- thermal ALD of Rh on Rh(111) using (EtCp)Rh(CO)2 followed by H₂O₂, doses: 10 Pa for 2 s then 100 Pa for 10 s, with 5 s purges: a mean-field microkinetic model on optB88-vdW//rev-vdW-DF2 (worse than guessing on published processes) (remark: this model missed its lab check; the model has no sink for the precursor's carbon, so any that stays limits growth; no growth of Rh, with solid C favoured; that may be false, as this functional puts deposition too far uphill) net Rh gain per ALD cycle at a substrate temperature of 100 °C 0.00 atoms/nm²